DFT results

Within transition-state theory on optB88-vdW//r2SCAN+rVV10, the reaction AlEt3 → AlEt2* + Et* (AlEt3 = triethylaluminium) at a full inhibitor layer of aniline (bound by aniline → C6H6N* + ½ H2; 5.4 per nm²) on Cu (111), bare (1.48 nm² slab cell, gas phase at 10 Pa) (remark: not checked against measurements; a structure isn't fully relaxed; a surface atom is drawn up, over an unknown barrier; an inhibitor lifts off the surface, over an unknown barrier; from a constrained structure, not a true saddle; includes a rearrangement of the surface; the inhibitors move aside, over an unknown barrier; with estimated vibrations) is found to have a log10 of the first-order rate constant for reaction of the adsorbed species, in s⁻¹, at 250 °C of -25.1.
The reaction O-[C3H9Si]* + Hf(OtBu)4 → O-Hf(OtBu)3* + [C3H9Si]OtBu (Hf(OtBu)4 = tetrakis(tert-butoxo)hafnium) at a full inhibitor layer of (dimethylamino)trimethylsilane (bound by SiMe3(NMe2) + H* → SiC3H9* + C2H7N; 2.5 per nm²) on amorphous HfO₂ surface with an OH density of 6.7 nm⁻² (1.19 nm² slab cell, gas phase at 10 Pa) was studied in transition-state theory on rev-vdW-DF2//r2SCAN+rVV10 (remark: not checked against measurements; crowded by its periodic images; one patch of a glass that a learned potential made; with estimated vibrations), where its log10 of the first-order rate constant for reaction of the adsorbed species, in s⁻¹, at 250 °C equals -10.4.
Within transition-state theory on optB88-vdW//r2SCAN+rVV10, the reaction O-H* + Ru(EtCp)2 → O-Ru(EtCp)* + EtCpH (Ru(EtCp)2 = bis(ethylcyclopentadienyl)ruthenium) at a full inhibitor layer of octylphosphonic acid (bound by OctPO3H2 + OH* → PC8H18O3* + H2O; 4.1 per nm²), less one molecule per cell, on amorphous SiO₂ surface with an OH density of 4.1 nm⁻² (1.45 nm² slab cell, gas phase at 10 Pa) (remark: not checked against measurements; from a constrained structure, not a true saddle; one patch of a glass that a learned potential made; the reference layer relaxed to a lower form; the slab has a lower form; with estimated vibrations) is found to have a log10 of the first-order rate constant for reaction of the adsorbed species, in s⁻¹, at 250 °C of -21.4.
Within transition-state theory on optB88-vdW//r2SCAN+rVV10, the reaction Mo(CO)6 → Mo(CO)5* + CO* at a full inhibitor layer of benzotriazole (bound by benzotriazole → C6H4N3* + ½ H2; 5.0 per nm²) on bare TiN(100) surface (1.78 nm² slab cell, gas phase at 10 Pa) (remark: not checked against measurements; from a constrained structure, not a true saddle; with estimated vibrations) is found to have a log10 of the first-order rate constant for reaction of the adsorbed species, in s⁻¹, at 250 °C of -63.6.
The reaction Hf(NMe2)4 → Hf(NMe2)3* + NMe2* (Hf(NMe2)4 = tetrakis(dimethylamido)hafnium) at a full inhibitor layer of butyltrihydroxysilane (bound by Si(nBu)(OH)3 → SiC4H11O3* + ½ H2; 5.4 per nm²) on bare W(110) (1.48 nm² cell, gas at 10 Pa) was studied in transition-state theory on rev-vdW-DF2//r2SCAN+rVV10 (remark: not checked against measurements; a surface atom is drawn up, over an unknown barrier; from a constrained structure, not a true saddle; its electronic state is in doubt; with estimated vibrations), where its log10 of the first-order rate constant for reaction of the adsorbed species, in s⁻¹, at 250 °C equals -118.7.